{"compound": "HfO2", "space_group": "P42/nmc", "system": "Cr on Hf's site", "method": "r²SCAN with HSE06 band edges", "remark": "such peaks were too low in GaN; this method missed its lab check on levels", "emission peak if radiative (electron capture at charge 0) [eV]": 1.91}
{"compound": "CH3CN adsorbed on Mo(110)", "method": "detailed balance with unit sticking on rev-vdW-DF2", "remark": "this method missed its lab check on binding energies", "log10 of the desorption rate constant in s⁻¹ (200 °C)": -16.6, "log10 of the desorption rate constant in s⁻¹ (300 °C)": -10.7, "log10 of the desorption rate constant in s⁻¹ (400 °C)": -6.6}
{"compound": "N2H4 on Ru(10-15)", "method": "detailed balance with unit sticking on r²SCAN+rVV10//rev-vdW-DF2", "remark": "the same calculation in rev-vdW-DF2 missed its lab check on binding energies", "log10 of the desorption rate constant in s⁻¹ (200 °C)": -6.2, "log10 of the desorption rate constant in s⁻¹ (300 °C)": -2.2, "log10 of the desorption rate constant in s⁻¹ (400 °C)": 0.5}
{"compound": "Σ57 (227)[1-10] symmetric tilt grain boundary in CsCl-type NiAl", "method": "DFT-r2SCAN", "remark": "not checked against measurements", "grain boundary energy [J/m²]": 1.239, "excess volume per area [Å]": 0.34}
{"compound": "PdSi(010) (MnP prototype) with randomly placed, subsequently annealed O atoms at an areal density of 8.0 per nm²", "system": "arithmetic mean, n = 2 samples, simulation cell 137 Å² in area", "method": "DFT-r2SCAN", "remark": "not checked against measurements", "fraction of reflected electrons that keep their in-plane wavevector": 0.38, "fraction of electrons reflected into another band": 0.62}
{"compound": "Hf-alloyed SrTiO3 perovskite with 1 Hf on the Ti sublattice per 4 formula units", "system": "P1 phase under (111) epitaxial strain of -2%, referred to pseudocubic axes a ≤ b ≤ c", "method": "DFT-PBEsol", "remark": "not checked against measurements; for one orientation of the dopants; omits the quantum motion that keeps real SrTiO3 non-polar; includes local shifts around the defects", "mean polar displacement of Ti along a [Å]": 0.017, "mean polar displacement of Ti along b [Å]": 0.001, "mean polar displacement of Ti along c [Å]": 0.064}
{"compound": "GaMe3 adsorbed on Si(110), with one H on each top Si atom", "system": "associative (non-dissociative) adsorption at 0.80 nm⁻²", "method": "r²SCAN+rVV10", "deformation energy of the surface [eV]": 0.01, "deformation energy of the adsorbate [eV]": 0.03, "interaction energy of the deformed adsorbate and surface [eV]": -0.45, "nonlocal dispersion term of the adsorption energy [eV]": -0.26}
{"compound": "isolated Rh⁰–Pt⁰ atom pair", "system": "lowest electronic state found, classical scattering, repulsive part of the potential, vs. center-of-mass energy", "method": "scalar-relativistic r²SCAN", "remark": "not checked against measurements", "momentum-transfer cross section (at 100 eV) [Å²]": 5.07, "momentum-transfer cross section (at 300 eV) [Å²]": 3.40, "momentum-transfer cross section (at 1000 eV) [Å²]": 2.03, "momentum-transfer cross section (at 3000 eV) [Å²]": 1.15}
{"compound": "gaseous CuCp(NH3)", "system": "name: ammine(cyclopentadienyl)copper", "method": "r²SCAN-D4//ωB97X-D3(BJ)", "remark": "not checked against measurements; more diffuse functions might bind the anion more", "adiabatic electron affinity [eV]": 0.25, "anion vertical detachment energy [eV]": 0.26}
{"compound": "hydroxylated wurtzite ZnO(10-10), with 3.0 terminal OH, 3.0 bridging OH and 3.0 H2O per nm²", "system": "band of the torsion of OH2 bonded to Zn (mixed with the bend of OH bonded to Zn; 4 modes per cell), 1.3 nm² cell", "method": "r²SCAN+rVV10", "remark": "not checked against measurements", "infrared intensity (per cell, field normal to the surface) [km/mol]": 20}
{"compound": "gas-phase reaction GeH3(OH) → GeH2(OH) + H", "method": "PBE0-D3(BJ)", "Ge-H distance to the leaving ligand in the reactant [Å]": 1.532, "total Wiberg-Mayer bond order to the leaving ligand": 0.93, "relaxed force constant of the bond that breaks [N/m]": 265, "Bader charge on the leaving ligand in the reactant [e]": -0.35, "electronic dissociation energy to unrelaxed fragments [kJ/mol]": 352}
{"compound": "scission of surface-bound CH3NH2 into surface-bound CH3 and NH2 on the Al/Sc termination of Al3Sc(111)", "method": "r²SCAN+rVV10//rev-vdW-DF2", "remark": "the same calculation in rev-vdW-DF2 missed its lab check", "activation barrier from the adsorbed reactant [eV]": 1.94, "energy of the transition state relative to the gas-phase reactant [eV]": 0.70}
{"compound": "gaseous Si(SiMe3)F3", "system": "name: trifluoro(trimethylsilyl)silane", "method": "r²SCAN-D4//ωB97X-D3(BJ)", "adiabatic ionization energy [eV]": 9.10}
{"compound": "hydrogen-covered (0001) face of 4H-SiC with bilayer-high surface steps", "system": "reaction SiH2Cl2(g) + H* → SiH2Cl* + HCl(g) (exchange with a surface group; the two bonds swap partners) at a surface C atom at a step's edge, surface supercell of 2.62 nm²", "method": "r²SCAN+rVV10", "remark": "not checked against measurements", "adsorption energy before reaction (negative if bound) [eV]": -0.30, "reaction energy (from the separated reactants to the separated products) [eV]": 1.21, "reaction energy (from the separated reactants to the adsorbed products, before desorption) [eV]": 1.03, "desorption energy of the gaseous product [eV]": 0.18}
{"compound": "the gas-phase dissociative electron attachment e⁻ + CFI2 → CFI⁻ + I", "method": "r²SCAN-D4//ωB97X-D3(BJ)", "remark": "not checked against measurements", "thermochemical threshold energy at 0 K [eV]": -0.12}
{"compound": "borophosphosilicate glass (BPSG) with 3 B and 2 P atoms per 14 Si atoms (Si28B6P4O75 cell)", "system": "reaction P-O + H2 → P-H + H-O of one molecule with one P-O bond, at a representative 1.57 Å P–O bond, attacked P coordinated by 4 O, leaving O by 1 P and 1 Si, P–O–Si angle 128°", "method": "r²SCAN+rVV10", "remark": "the glass is a bond-switching model; the highest of 2 saddles; the H passes by way of another atom; a higher saddle may lie on the way", "zero-point correction to the transition-state energy (relative to the free gas and the empty glass) [eV]": 0.12}